First-principles data

HfVS₃Te (#156) / PBEsol+DMFT / calculated bandgap energy: 0.00 eV
Na₆CdSn₂ (#12) / revTPSS (remark: doubtful: it includes the strain energy of another functional's geometry) / formation energy per atom: -0.18 eV per atom